Task: estimate the r2SCAN meta-GGA result for orthorhombic ZrZn2Ge2 [Cmcm].
Answer: field gradient Vzz (Zr) 0.84 ×10²¹ V/m², field gradient's asymmetry (Zr) 0.14, quadrupole coupling size (Zr) 3.57 MHz and highest NQR line (Zr) 1.07 MHz

Q: What does r2SCAN meta-GGA give for Ta4RhSi [P4/mcc]?
A: The field gradient Vzz (Ta) is 10.9 ×10²¹ V/m², the field gradient's asymmetry (Ta) is 0.26, the quadrupole coupling size (Ta) is 833 MHz, the highest NQR line (Ta) is 177 MHz, the field gradient Vzz (Rh) is -4.85 ×10²¹ V/m² and the field gradient's asymmetry (Rh) is 0.00.

Task: estimate the r2SCAN meta-GGA result for Tl2Ni3PdSe6 [P-3m1].
Answer: field gradient Vzz (Se) -9.44 ×10²¹ V/m² and field gradient's asymmetry (Se) 0.29

Q: What does r2SCAN+rVV10 give for tetragonal LiTlBr4 [I-4]?
A: The field gradient Vzz (Br) is 43.5 ×10²¹ V/m², the field gradient's asymmetry (Br) is 0.24, the quadrupole coupling size (Br) is 325 MHz and the highest NQR line (Br) is 164 MHz.